Computed values

hybrid DFT (HSE06) run on MgO, point defect B_O, neutral defect with 3 unpaired electrons finished: d_B–Mg (6 nearest Mg) = 2.21 Å, harmonic boron–magnesium stretch constant for the 6 closest magnesium atoms = 5.4 eV/Å²